Compound & Symmetry & Functional & E$_{inv}$ (r2SCAN, negative for inverted bands) [eV] \\
\hline
TlKTe$_{2}$ & #140 & r2SCAN with spin-orbit coupling & 0.54 \\
KGa3 & I-4m2 & r2SCAN with spin-orbit coupling & 1.09 \\
HgCu$_{2}$SiTe$_{4}$ & #111 & r2SCAN with spin-orbit coupling & 0.00 \\
SnSb$_{2}$Te$_{4}$ & #166 & r2SCAN with spin-orbit coupling & -0.21 \\
BiTeI & P-3m1 & r2SCAN with spin-orbit coupling & 0.15 \\
platinic iodide (PtI$_{4}$) & #65 & r2SCAN with spin-orbit coupling & 0.16 \\
NbLuN$_{2}$ & #194 & r2SCAN with spin-orbit coupling & 0.23 \\
beta-indium sesquiselenide & - & r2SCAN with spin-orbit coupling & 0.66 \\
β-plumbic oxide & #136 & r2SCAN with spin-orbit coupling & -0.43 \\
Sn$_{2}$PbSeS$_{2}$ & #139 & r2SCAN with spin-orbit coupling & -0.37 \\
cubic barium lead oxide & #221 & r2SCAN with spin-orbit coupling & -0.69 \\
ordered HgTe$_{0.75}$Se$_{0.25}$ & #215 & r2SCAN with spin-orbit coupling & -0.77 \\